First-principles data

Crystal	Case	Method	Remark	Base-10 logarithm of the Ru(0001)-to-hydroxylated-SiC uptake rate ratio at 150 °C	Base-10 logarithm of the Ru(0001)-to-hydroxylated-SiC uptake rate ratio at 250 °C	Base-10 logarithm of the Ru(0001)-to-hydroxylated-SiC uptake rate ratio at 350 °C
bare Ru(0001) versus 4H-SiC(0001), with one OH on each top Si atom	initial uptake of bis(ethylcyclopentadienyl)ruthenium with no inhibitor, 10 Pa precursor partial pressure	transition-state theory on r²SCAN+rVV10 (no better than guessing on published processes)	this method missed its lab check on sticking probabilities; first steps on ideal surfaces, not a film's selectivity; this approach missed its lab check on selectivity; uptake on Ru(0001) may be too high; uptake on hydroxylated SiC may be too high	31.0	26.3	23.0